DFT results

| crystal | symmetry | system | method | result |
|---|---|---|---|---|
| Cd3HgSe4 | R3m | on the lattice of Cd3HgS4 | HSE06 | calculated band gap 1.13 eV |
| KNa₂Sb | No. 225 | (001) in-plane biaxial strain of +0.8% | LDA | volume 26.8 Å³ per atom |